First-principles data

formula	symmetry	case	functional	remark	result
K2SnH6	Fm-3m	-	AFQMC	-	cohesive energy Ec 2.155 eV/atom
CrIr3	Pm-3m	+1.5% biaxial strain in the (110) plane	PBEsol	-	lowest optical phonon frequency at Γ (imaginary shown as negative) 113.7 cm-1
Zn₃V	P6₃/mmc, no. 194	-	vdW-DF-cx	doubtful: it includes the strain energy of another functional's geometry	formation enthalpy -0.01 eV/atom
In₃Mg₂	R3̄m, no. 166	-	HISS	without LO-TO splitting	highest optical phonon frequency at Γ 236 cm-1